First-principles data

formula; space group; case; functional; remark; result
rhombohedral CoLa2NiO6; R-3, #148; -; vdW-DF-cx; doubtful; spin polarisation of the electronic states near the Fermi level -59.52 %
cubic F6NaRh; Fm-3m, #225; -; PBEsol; -; "spin polarisation of the electronic states near the Fermi level -92.54 %; largest on-site spin moment 1.029 μ_B"
EuCdSn; P63mc; Ga substituting for Sn, 1 in 12; BEEF-vdW; -; "spin polarisation of the electronic states near the Fermi level 93.98 %; total magnetic moment per cell 83.94 μ_B; largest on-site spin moment 6.634 μ_B"
trigonal CoIrLaO6; P312, #149; -; r2SCAN; -; "spin polarisation of the electronic states near the Fermi level -17.95 %; largest on-site spin moment 1.141 μ_B"
cubic CuGaHfSc; F-43m, #216; -; r2SCAN; -; "spin polarisation of the electronic states near the Fermi level -10.92 %; largest on-site spin moment 0.296 μ_B"
G-phase Al12Mn; -; Cr_Al, 1-in-24 replacement; r2SCAN; doubtful; "spin polarisation of the electronic states near the Fermi level 0.23 %; largest on-site spin moment 3.333 μ_B"
Hf2Mn3Fe; R-3m; neutral Mn-on-Fe antisite, 24-atom cell; HSE06; -; "spin polarisation of the electronic states near the Fermi level -1.27 %; total magnetic moment per cell 41.67 μ_B; largest on-site spin moment 3.513 μ_B"
rhombohedral F6MgV; R-3, #148; neutral antisite vanadium on the magnesium sublattice, 32-site supercell; r2SCAN; -; "spin polarisation of the electronic states near the Fermi level 100 %; total magnetic moment per cell 7 μ_B; largest on-site spin moment 1.566 μ_B"
tetragonal AgCoCu4; P4mm, #99; (110) face, d_slab = 7.3 Å; WC; doubtful; spin polarisation of the electronic states near the Fermi level -48.19 %
tetragonal ordered TaCo6Al0.5Ga0.5; I4/mmm, #139; -; PBEsol; doubtful; spin polarisation of the electronic states near the Fermi level -48.84 %
CrRu5Si4; P4/mmm; neutral Cr vacancy, 40-atom cell; r2SCAN; not the ground state; "spin polarisation of the electronic states near the Fermi level 33.85 %; total magnetic moment per cell 5.58 μ_B; largest on-site spin moment 2.402 μ_B"
ZrVSb; -; (100) film, about 8 Å thick (on the ordered crystal's own axes), with Bi for the outermost Sb; r2SCAN; doubtful; "spin polarisation of the electronic states near the Fermi level -23.13 %; largest on-site spin moment 2.362 μ_B"